First-principles data

* 6H-perovskite Ba3Ir2O9Y: r²SCAN rms displacement along one axis at 0 K (Ba) 0.039 Å, rms displacement along one axis at 0 K (Y) 0.033 Å, rms displacement along one axis at 0 K (Ir) 0.026 Å, rms displacement along one axis at 0 K (O) 0.060 Å